First-principles data

compound, symmetry, method, lowest optical phonon at the zone centre (negative if imaginary) [cm⁻¹]
Rh3V2, "Immm, no. 71", PET-MAD-S 1.6 (machine-learned potential), 76.80